DFT results

- Ni3Tl2Se4 [Fmmm], under +2.4% shear between [010] and [100]: HSE12 computed smallest direct gap 1.386 eV
- Te2O3F2 [P-1], uniaxial ε_[100] = +3.6%, ε_⊥ = 0: HSE06+D3(BJ) computed smallest direct gap 4.813 eV, median energy of the optical transitions 8.373 eV
- Ba2TiO4 (barium orthotitanate) [I4/mmm]: DD-RSH-CAM computed smallest direct gap 4.661 eV
- Zn3Cd3SSe5 [P3m1]: HSE06 computed smallest direct gap 1.648 eV